Calculated properties

orthorhombic Ag2CdPb in Pmm2, no. 25 was studied in r2SCAN+D3(BJ), where its electronic density of states near the Fermi level (within about 0.2 eV) equals 0.293 states/eV per atom and its average Fermi velocity equals 9.371 10⁵ m/s. Within DFT (PBE), a sheet of molybdenum ditelluride (MoTe2) (under an in-plane biaxial strain of +0.8%) is found to have an electronic density of states near the Fermi level (within about 0.2 eV) of 0.237 states/eV per atom. trigonal WZrS3Se in P3m1, no. 156 (+2.4% biaxial strain parallel to (0001)) was studied in r2SCAN+rVV10 (remark: doubtful), where its electronic density of states near the Fermi level (within about 0.2 eV) equals 0.221 states/eV per atom. Hf2SSe2Te in P3m1 was studied in DFT (PBE), where its electronic density of states near the Fermi level (within about 0.2 eV) equals 0.198 states/eV per atom. orthorhombic AuBiMo2O6 in Pmm2, no. 25 was studied in SCAN, where its electronic density of states near the Fermi level (within about 0.2 eV) equals 0.404 states/eV per atom. Within PW91, CsCl-type RuSi in Pm-3m (remark: doubtful) is found to have an electronic density of states near the Fermi level (within about 0.2 eV) of 0.142 states/eV per atom. Within WC, monoclinic PtNi3Si4 in Pm, no. 6 (+2.25% [100]/[010] shear strain) is found to have an electronic density of states near the Fermi level (within about 0.2 eV) of 0.303 states/eV per atom. Cs2BiPb3 in R-3m was studied in revPBE (remark: doubtful), where its electronic density of states near the Fermi level (within about 0.2 eV) equals 0.588 states/eV per atom. CdI2-type palladium ditelluride was studied in r2SCAN meta-GGA, where its electronic density of states near the Fermi level (within about 0.2 eV) equals 0.460 states/eV per atom, its average Fermi velocity equals 6.545 10⁵ m/s and its m.p. equals 909.8 K. As measured, it has a melting point of 740 °C, or 1013 K (CdI2 type). tetragonal SrCaMn2Bi4 in P4mm, no. 99 (-1.2% uniaxial strain parallel to [100]) was studied in DFT (PBE) (remark: not the ground state; doubtful), where its electronic density of states near the Fermi level (within about 0.2 eV) equals 0.692 states/eV per atom. Within DFT (PBE), hexagonal La4TiCAs4 in P-6m2, no. 187 (at a pressure of 4 GPa) (remark: doubtful) is found to have an electronic density of states near the Fermi level (within about 0.2 eV) of 0.317 states/eV per atom. orthorhombic La2NiSi6 in Amm2, no. 38 (lattice fixed to that of La2PtSi6) was studied in DFT (PBE), where its electronic density of states near the Fermi level (within about 0.2 eV) equals 0.368 states/eV per atom. Within RPBE+SOC, monoclinic Pt3PdSi4 in Pm, no. 6 (-1.5% uniaxial strain parallel to [100]) is found to have an electronic density of states near the Fermi level (within about 0.2 eV) of 0.235 states/eV per atom. Within r2SCAN meta-GGA, CrB-type calcium monosilicide in Cmcm, no. 63 (-2% uniaxial strain parallel to [010]) is found to have an electronic density of states near the Fermi level (within about 0.2 eV) of 0.354 states/eV per atom and an average Fermi velocity of 3.836 10⁵ m/s. tetragonal SrZn2Ge2 in I4/mmm, no. 139 (-2% biaxial strain parallel to (001)) was studied in r2SCAN meta-GGA, where its electronic density of states near the Fermi level (within about 0.2 eV) equals 0.220 states/eV per atom, its total energy per atom referenced to zero strain equals 6.296 meV per atom and its average of the two in-plane principal stresses (tension taken as positive) equals -2.546 GPa. trigonal HfMo3N4 in P-3m1, no. 164 (-4.5% biaxial strain parallel to (0001)) was studied in DFT-LDA, where its electronic density of states near the Fermi level (within about 0.2 eV) equals 0.342 states/eV per atom.